Q: What does HSE06-D3(BJ)//r²SCAN+rVV10 give for the ligand transfer F* + SiHCl(CH3)2 → H* + SiFCl(CH3)2, which hands H to a top Si atom (originally bonded to 3 O and 1 F) on α-cristobalite SiO2(101) with an F coverage of 4.9 nm⁻² (cell area 1.63 nm²) (remark: r2SCAN+rVV10 missed its lab check on barriers)?
A: The Ea from the adsorbed state is 1.79 eV, the transition-state energy relative to the separated reactants is 1.33 eV, the reverse barrier from the adsorbed products is 1.80 eV and the overall barrier including desorption (largest rise from any state to a later one) is 1.79 eV.

Q: What does HSE06-D3(BJ)//r²SCAN+rVV10 with a ωB97M-V cluster correction give for the etch step (*Ge)GeHCl2 → *GeCl + GeHCl(g) (GeHCl leaving) on Ge(111), with one H on each top Ge atom (1.25 nm² cell) (remark: r2SCAN+rVV10 missed its lab check on barriers; a lower path may exist; the saddle may be that of another motion)?
A: The energy barrier is 1.42 eV, the ΔE‡_rev (from an intermediate) is 0.45 eV and the overall energy barrier (largest increase from any state to a subsequent one, including desorption) is 1.65 eV.